DFT results

Al6Ru5Pt [#65]; PBEsol; density of states within about 0.4 eV of the Fermi level 0.578 states/eV per atom
CeSeF [P4/nmm], on the lattice of CeSF; PBEsol; spin polarisation near the Fermi level 94.90 %; largest spin moment on one atom 0.852 μB
GaAu2Fe [#225]; LDA (remark: not the ground state); net magnetic moment 0.72 μB/atom
Nb2SSeTe2 [#156], P3m1 order with 20% unlike pairs; r2SCAN (remark: doubtful: it includes the strain energy of another functional's geometry); formation energy -0.80 eV/atom
Al2NiCu4Ag [#6]; r2SCAN; mean distance from the Al site to its 12 nearest neighbours 2.616 Å
C14H4S12 [#4]; DD-r2SCANH; calculated smallest direct gap 3.026 eV
SrBaGeS4 [#11]; LDA (remark: doubtful: it includes the strain energy of another functional's geometry); formation energy -1.66 eV/atom
Al8Nb [#139]; PET-OMat-S (machine-learned potential); formation energy -0.08 eV/atom